DFT results

| Formula | Method | Smallest bond length between N of the adsorbate and Sc of the surface [Å] | Length of the C–N bond in the adsorbed state [Å] |
|---|---|---|---|
| N(CH3)3 adsorbed on the Al/Sc-terminated Al3Sc(111) surface | rev-vdW-DF2 | 2.50 | 1.48 |